Calculated properties

At the r²SCAN ΔSCF level, substitutional Be on the Ga site complexed with substitutional Hf on the Ga site (Be_Ga–Hf_Ga) in beta-gallium oxide (charge 0, on the Ga site with 6 O at 1.94 to 2.08 Å and the Ga site with 4 O at 1.84 to 1.87 Å, atom: Be with 4 O at 1.63 to 1.74 Å, part of the defect) (remark: such values missed their lab check, which had only other elements) shows a Be 1s core-level shift with respect to Be_Ga in the -1 charge state of 0.48 eV.